## rhombohedral Al4C3 (R-3m), at 10 GPa
PBE results
mean electron effective mass: 0.35 electron masses

## ceria (CeO2) (Fm-3m)
WC+SOC results
remark: doubtful
mean electron effective mass: 3.37 electron masses

## B1 CsH
r2SCAN results
mean electron effective mass: 0.47 electron masses

## Mg$_4$Se$_3$Te (Cm, No. 8)
vdW-DF-C09 results
mean electron effective mass: 0.19 electron masses

## K$_2$Te (Fm$\bar{3}$m, No. 225)
PBE+D3(BJ) results
mean electron effective mass: 0.27 electron masses

## Ga2AlAs3 (I-4m2), +2.25% uniaxial strain along [100]
r2SCAN results
mean electron effective mass: 0.08 electron masses

## rock-salt CaS (Fm$\bar{3}$m, No. 225), -1.2% uniaxial strain along [001]
PBE+D3(BJ) results
remark: doubtful
mean electron effective mass: 0.41 electron masses

## AlAs$_2$Sc (P$\bar{4}$m2, No. 115)
r2SCAN results
mean electron effective mass: 0.48 electron masses